Computed values

We ran LAK on r²SCAN geometries on 4H-SiC (P63mc) with Mn on 6.25% of the C sites (3.0×10²¹ cm⁻³) (periodic array of neutral dopants, site beside 4 Si (hexagonal), at the undoped r2SCAN lattice, site symmetry m, no spin-orbit coupling) (remark: not checked against measurements; another form is close in energy, and other methods may prefer it) and found that its ε̄_d(min) − E<sub>V</sub> of the Mn d level in the conduction band, minority spin is 4.23 eV, its minimum energy of the minority-spin Mn d band within the conduction band, measured from the valence-band edge is 2.57 eV, its top of the spin-minority Mn d states lying in the conduction band relative to the valence band maximum is 6.21 eV, its filling fraction of the minority-spin Mn d level resonant with the conduction band is 0.0 % and its share on Mn of the minority-spin Mn d level in the conduction band is 48 %.